rutile SnO2 [P42/mnm], N on O's site, charge +1, spin 1, about Cs symmetry, nucleus: Sn with 6 O at 2.06 to 2.08 Å, 3.6 Å from the atom with the most spin
functional: DD-PBE0 on HSE06 geometries
remark: this charge is never the stable one; the isotropic part lacks core polarization
isotropic ¹¹⁹Sn hyperfine coupling constant A_iso: 27.1 MHz
anisotropic part (A∥ − a)/2 of the ¹¹⁹Sn hyperfine interaction: -0.73 MHz